DFT results

crystal & case & functional & remark & core-level Ga 2p binding-energy shift (relative to its element's mean in the defect-free film) [eV] \\
\hline
InGaZnO4 in the amorphous state & Ga atom (neighbours O at 1.87, 1.89, 2.05 and 2.12 Å; H at 1.56 Å; nearest metal Zn at 2.89 Å; 1.56 Å from the defect) at an O vacancy holding one H (charge -1; as H on metal; the missing O was bonded to 1 In and 3 Ga; nearest metals Ga at 2.0 Å, Ga at 2.2 Å, Ga at 2.5 Å, In at 2.5 Å and In at 2.9 Å) & r2SCAN ΔSCF & not checked against measurements; a learned potential made the glass; metals trap two of the electrons, and in HSE06 such forms are almost never as stable as charge +1; without the cell's charged background, about 0.2 eV higher per unit of positive charge & -0.33 \\